First-principles data

With r2SCAN+rVV10 with HSE06 band edges, we obtain for Pd (111) bonded to LaInO₃ (100) (orthorhombic perovskite structure) an electron barrier of 2.08 eV.